Simulation summary

## rock-salt MgSe
PET-OMat-S (machine-learned potential) results
energy relative to the NiAs-type phase: -9.28 meV/atom